DFT results

Crystal  Case  Functional  Remark  Result
reaction dmpd* + O* → CH3C(CH)CHC(CH2)CH3* + OH* on Ru(10-15)  dmpd: 2,4-dimethylpentadienyl  RPBE//rev-vdW-DF2  not checked against measurements  ΔEr (each adsorbed species calculated separately) 0.96 eV
reaction Rh(EtCp)(cod)* → Rh(cod)* + (EtCp)* on Rh(111)  cod: 1,5-cyclooctadiene  RPBE//rev-vdW-DF2  this method puts whole depositions too far uphill  ΔEr (each adsorbed species calculated separately) -1.40 eV
clean molybdenum (110) surface  reaction Mo(C6H6)2 → C12H11Mo* + H* (by C-H scission) at a full inhibitor layer of acetic acid (bound by AcOH → C2H3O* + O* + ½ H2; 3.9 per nm²), 1.54 nm² surface unit cell  optB88-vdW//r2SCAN+rVV10  not checked against measurements; a structure isn't fully relaxed  ΔE_rxn (separated reactants → adsorbed products) 0.57 eV
clean Si(001)-(2×1) apart from the reaction site  reaction SiH3* → SiH2* + H* (decomposition of an adsorbed fragment; the group's H moves to a surface Si atom that is three or more bonds from its site, and its Si atom bonds to a surface Ge atom that is bonded to its site) at the two atoms of one dimer (Si-SiH3 and Ge-H), surface cell area 2.36 nm²  RPBE//r2SCAN+rVV10  not checked against measurements; a bare dimer is flat rather than buckled in some state  energy of reaction 0.39 eV; reaction energy to the product at the most stable site found -0.69 eV
TiN(100) (clean surface)  reaction RuO4 → RuO3* + O* at a full inhibitor layer of 1,3-dimethylimidazol-2-ylidene (bound by IMe → C5H7N2* + ½ H2; 3.4 per nm²), 1.78 nm² surface unit cell  rev-vdW-DF2//r2SCAN+rVV10  not checked against measurements; its electronic state is in doubt; other bonds change too  ΔE_rxn (separated reactants → adsorbed products) -5.07 eV
Si(111), with one H on each top Si atom  etch step (*Si)SiHCl2 → *SiH + SiCl2(g) (SiCl2 leaving), 1.15 nm² cell  RPBE//r2SCAN+rVV10  r2SCAN+rVV10 missed its lab check on desorption  energy change on reaction to the separated products 1.10 eV; desorption energy E_des of the volatile product -0.25 eV
Al3O3N glass  reaction Al-N + H2O → Al-OH + H-N of one molecule with one Al-N bond, single site chosen for low TS energy, bond length: 1.87 Å, attacked Al coordination: 2 O + 2 N, leaving N coordination: 4 Al, angles to the bond at that N: 82°, 110°, 156°  r2SCAN on r2SCAN+rVV10 geometries  the same calculation in r2SCAN+rVV10 missed its lab check on reaction energies; a learned potential made the glass; other bonds change too; the search is unsure in glasses with a metal  ΔEr with respect to the isolated gas molecule and the empty glass host (exothermic if < 0) -0.10 eV
N(CH3)2 loss from AlH(N(CH3)2)* to give AlH* + N(CH3)2* on Al3Ta(110) (Al-terminated)  -  RPBE//rev-vdW-DF2  this method puts whole depositions too far uphill  ΔEr (each adsorbed species calculated separately) 0.47 eV
amorphous SiO2 with 4.1 OH per nm²  reaction O-H* + ZrCp(NMe2)3 → O-Zr(NMe2)3* + CpH (ZrCp(NMe2)3 = (cyclopentadienyl)tris(dimethylamido)zirconium), 1.45 nm² cell  ωB97M-V//r2SCAN+rVV10  not checked against measurements; includes a surface proton's move; one patch of a glass that a learned potential made; the slab has a lower form  ΔE_rxn (separated reactants → adsorbed products) -1.19 eV; reaction energy from the separated reactants to the separated products -0.72 eV; E_des of the gaseous product 0.47 eV
non-crystalline HfO2 with 6.7 surface OH groups per square nanometer  reaction [CH3O3S]* + HfCp(NMe2)3 → NMe2* + [CH3O3S]Hf(C5H5)(NMe2)2* (HfCp(NMe2)3 = (cyclopentadienyl)tris(dimethylamido)hafnium) at a full inhibitor layer of methanesulfonic acid (bound by MeSO3H + OH* → CH3SO3* + H2O; 4.2 per nm²), less one molecule per cell,, 1.19 nm² surface unit cell  HSE06-D3(BJ)//r2SCAN+rVV10  not checked against measurements; one patch of a glass that a learned potential made; the reference layer relaxed to a lower form  ΔE_rxn (separated reactants → adsorbed products) -0.57 eV
the reaction Me-amd* → CH3CNCH3* + CH3N* on Al-terminated RuAl(100)  Me-amd: N,N'-dimethylacetamidinate  rev-vdW-DF2  not checked against measurements  ΔEr (each adsorbed species calculated separately) 0.78 eV
pristine SrO-terminated (001) facet of SrTiO3 in its tetragonal phase  etch step HBr(g) → Br (on 2 Sr) + H (on 1 O) (HBr splitting its H-Br bond, starting over Sr and O), surface unit cell of 1.21 nm²  RPBE//r2SCAN+rVV10  not checked against measurements  energy of the product relative to the separated reactants -2.41 eV
clean tungsten (110) surface  reaction Ru(EtCp)2 → C14H17Ru* + H* (by C-H scission; Ru(EtCp)2 = bis(ethylcyclopentadienyl)ruthenium) at a full inhibitor layer of butanethiol (bound by BuSH → C4H9* + S* + ½ H2; 2.7 per nm²), 1.48 nm² surface unit cell  optB88-vdW//r2SCAN+rVV10  not checked against measurements; the inhibitors move aside, over an unknown barrier  ΔE_rxn (separated reactants → adsorbed products) -0.37 eV
CH3N(CH2)NH2(ads) → CH2N(CH2)NH2(ads) + H(ads) on the Cu(111) surface  -  RPBE//rev-vdW-DF2  not checked against measurements  ΔEr (each adsorbed species calculated separately) 0.54 eV
reaction Sc(CH3NC(CH3)NCH2)Cp2* → ScCp2* + CH3NC(CH3)NCH2* on Al/Sc-terminated Al3Sc(111)  -  r2SCAN+rVV10//rev-vdW-DF2  this method puts whole depositions too far uphill  ΔEr (each adsorbed species calculated separately) -0.48 eV
amorphous Si3N4 surface with 4.3 NH2 nm⁻² and 4.3 NH nm⁻²  reaction N-H* + Ti(NMe2)4 → N-Ti(NMe2)3* + HNMe2 (Ti(NMe2)4 = tetrakis(dimethylamido)titanium), 1.16 nm² surface unit cell  r2SCAN+rVV10  not checked against measurements; its edge-sharing tetrahedra may be unusually reactive; one patch of a glass that a learned potential made; the slab has a lower form  ΔE_rxn (separated reactants → adsorbed products) -0.86 eV; reaction energy from the separated reactants to the separated products -0.63 eV; E_des of the gaseous product 0.23 eV
the reaction CH2C* → CH2* + C* on Si-terminated IrSi(011) (axes b < a < c)  -  RPBE//rev-vdW-DF2  not checked against measurements  ΔEr (each adsorbed species calculated separately) 1.22 eV
H atom transfer from adsorbed SiH3CH3 to the Si-terminated CoSi2(111) surface, leaving SiH2CH3*  -  optB88-vdW//rev-vdW-DF2  not checked against measurements  ΔEr (each adsorbed species calculated separately) -0.78 eV
hydroxyl-terminated hexagonal La2O3(0001) with a surface OH density of 10.0 nm⁻²  reaction O-H* + O-Hf(NEtMe)3* → (O)2Hf(NEtMe)2* + HNEtMe (later ligand exchange; following O-H* + Hf(NEtMe)4 → O-Hf(NEtMe)3* + HNEtMe; the grafted Hf is bonded to one O and one OH of the surface), surface cell area 1.20 nm²  HSE06-D3(BJ)//r2SCAN+rVV10  not checked against measurements  reaction energy including product desorption 0.39 eV; reaction energy to separated products at the most favorable site found 0.30 eV; surface reaction energy excluding product desorption -0.45 eV; desorption energy of the gas-phase product 0.84 eV
the reaction CoO(Cp)* → Co(Cp)* + O* on Co(0001)  -  RPBE//rev-vdW-DF2  this method puts whole depositions too far uphill  ΔEr (each adsorbed species calculated separately) -0.02 eV
Al(CH3)2ClF* + IrF5* → Ir(CH3)F5* + Al(CH3)ClF* on IrAl(110) (Al/Ir termination)  -  optB88-vdW//rev-vdW-DF2  this method puts whole depositions too far uphill  ΔEr (each adsorbed species calculated separately) 0.50 eV
AlN(0001) with every outermost Al atom capped, 75% by NH2 and 25% by NH3  reaction N-H* + Hf(OtBu)4 → N-Hf(OtBu)3* + tBuOH (Hf(OtBu)4 = tetrakis(tert-butoxo)hafnium), 1.00 nm² surface unit cell  HSE06-D3(BJ)//r2SCAN+rVV10  not checked against measurements; the polar slab has an unscreened field  ΔE_rxn (separated reactants → adsorbed products) 0.01 eV; reaction energy from the separated reactants to the separated products 0.21 eV; reaction energy from the separated reactants to the separated products, with the surface annealed -1.36 eV; E_des of the gaseous product 0.20 eV
step TiBr2* + H* → TiBr* + HBr* on Al3Ti(110) with Al termination  -  optB88-vdW//rev-vdW-DF2  this method puts whole depositions too far uphill; the program warned about an electronic state  ΔEr (each adsorbed species calculated separately) 2.03 eV
reaction Ta(Cp)* → Ta(cyclo[CCHCHCHCH])* + H* on Si-terminated TaSi2(10-12)  -  rev-vdW-DF2  this method puts whole depositions too far uphill  ΔEr (each adsorbed species calculated separately) 0.22 eV